crystal & case & functional & remark & switching barrier [meV per formula unit] \\
\hline
wurtzite AlN with 8.33% Zn and 8.33% Hf on the cation sublattice & (0001) thin film, -2% epitaxial strain, one Al$_{40}$Zn$_{4}$Hf$_{4}$N$_{48}$ SQS supercell, lowest unconstrained path found for ferroelectric switching of 48 f.u. & r²SCAN+rVV10 & not checked against measurements & 94.9 \\